Computed values

With DFT-PBEsol, we obtain for a Sn substitutional on B in cubic AsB (charge state +1) (remark: from a small supercell, whose images affect the defect strongly) a distance between Sn and its 4 nearest As neighbours of 2.43 Å and a force constant k of the Sn–As stretch (4 nearest As atoms) of 13.4 eV/Å².